DFT results

formula	space group	method	formation energy [eV/atom]	measured
Ti2NiSb2	P63/mmc, hexagonal	r2SCAN	-0.43	-
BaIn2Sn6	Immm, orthorhombic	r2SCAN	-0.10	-
LaMnInS3	Pnma, orthorhombic	r2SCAN	-1.47	-
LaAlGe	P-6m2, hexagonal	r2SCAN	-0.79	-
Ag2PbNpBr8	P-1, triclinic	r²SCAN+U	-1.08	-
MoMnPt2	P4/mmm	r2SCAN	-0.51	-
BaPdAuBi2	P21/m	r²SCAN+rVV10	-0.64	-
Tl2CrO4	Pnma, orthorhombic	r2SCAN	-1.54	formation enthalpy -225.8 kcal/mol (298 K)
Ra2NCl	R-3m, rhombohedral	r²SCAN+rVV10	-1.47	-
FrPdF3	Pm-3m	r2SCAN	-2.09	-
TaPd5Au2	I4/mmm, tetragonal	r2SCAN	-0.34	-
Ba4AsPI2	P2/m, monoclinic	r²SCAN+rVV10	-1.73	-
C30H14F10	P-1	r²SCAN+rVV10	-0.32	-
LaMg4Zn2	P42/mnm, tetragonal	r2SCAN	-0.19	-
CsSnSbSe3	P21/m, monoclinic	r²SCAN+rVV10	-0.68	-
Ba5As3H	P63/mcm, hexagonal	r²SCAN+rVV10	-1.27	-
Y4HfIr5	P4/mmm, tetragonal	r2SCAN	-0.90	-
CaGaIO6	P-31c, trigonal	r2SCAN	-1.61	-
GeOF2	P21, monoclinic	r²SCAN+rVV10	-2.27	-
HfZrN2	R-3m, rhombohedral	r2SCAN	-1.92	-
V2CoNi9	P4/mmm	r2SCAN	-0.11	-
CsRb3K2Sb2	P3m1, trigonal	r²SCAN+rVV10	-0.55	-
Ca2PuO5	C2/c, monoclinic	r²SCAN+U	-3.07	-
Sr3Pd5Al6	Pmmn, orthorhombic	r2SCAN	-0.69	-
Rb2LaUTe4	P2/m, monoclinic	r²SCAN+rVV10	-1.50	-
Cr2O5	P212121, orthorhombic	r²SCAN+U	-1.73	-
Ba3Pd3Al	Cmcm	r2SCAN	-0.58	-
LiPbSeI	R3m, rhombohedral	r²SCAN+rVV10	-0.97	-
Na4Mn3ZrSe8	R-3m, rhombohedral	r2SCAN	-1.19	-
Pd12Sn3Bi	P4/mmm, tetragonal	r2SCAN	-0.43	-
C9H8N4O2S	P-1, triclinic	r²SCAN+rVV10	-0.03	-
SrPd4CuSn2	R-3m, rhombohedral	r2SCAN	-0.53	-